Computed values

MS-PBEl run on C17H15AsO4 (P1) finished: calculated smallest direct gap = 3.203 eV
PBEsol run on Na3AsSe3 (R3c) finished: formation energy = -0.8 eV per atom
HSE06 run on Bi2WO6 (Aea2), -2% biaxial strain parallel to (100) finished: calculated band gap = 3.3 eV
HSE06+D3(BJ) run on ZrTaSe2Te2 (P-3m1), at 2 GPa finished: calculated band gap = 0.0 eV
SevenNet-l3i5 (machine-learned potential) run on Nb2Ru (I4/mcm) finished: volume = 18 Å³ per atom
HSE06 run on Hf2VPt (P4/mmm) finished: formation energy = -0.5 eV per atom
r2SCAN run on CaGe2P2 (R-3m), +0.8% biaxial strain parallel to (0001) finished: volume = 21 Å³ per atom
r2SCAN run on Sn2Si5C6Ge (R3m), at 2.5 GPa finished: change in volume = -1.546 %